{"formula": "monoclinic Ce4CNH2", "sg": "P2/m", "xc": "r²SCAN", "ΔH_f [eV per atom]": -0.76}
{"formula": "orthorhombic CaNiUS3", "sg": "Cmcm", "xc": "r²SCAN", "ΔH_f [eV per atom]": -1.70}
{"formula": "tetragonal Ba2SrGe2", "sg": "P4/mbm", "xc": "r²SCAN", "ΔH_f [eV per atom]": -0.60}
{"formula": "monoclinic Li4ScIn3Si8O24", "sg": "P2", "xc": "r²SCAN", "ΔH_f [eV per atom]": -2.78}
{"formula": "Rb2TlGa3F12", "sg": "R-3m", "xc": "r²SCAN", "ΔH_f [eV per atom]": -2.88}
{"formula": "rhombohedral PbAl2Sb2O7", "sg": "R32", "xc": "r²SCAN", "ΔH_f [eV per atom]": -2.14}
{"formula": "monoclinic Li6PS5At", "sg": "Cc", "xc": "r²SCAN", "ΔH_f [eV per atom]": -1.20}
{"formula": "Y2ScS3", "sg": "P-3m1", "xc": "r²SCAN", "ΔH_f [eV per atom]": -2.20}
{"formula": "MnGeSe3", "sg": "P21/m", "xc": "r2SCAN+rVV10", "ΔH_f [eV per atom]": -0.49}
{"formula": "rhombohedral Tl3BiPu3Se8", "sg": "R-3m", "xc": "r2SCAN+rVV10", "ΔH_f [eV per atom]": -1.18}
{"formula": "Cr5SiB2", "sg": "I4/mcm", "xc": "r²SCAN", "ΔH_f [eV per atom]": -0.27}
{"formula": "monoclinic Mg5In6", "sg": "C2/m", "xc": "r²SCAN", "ΔH_f [eV per atom]": -0.07}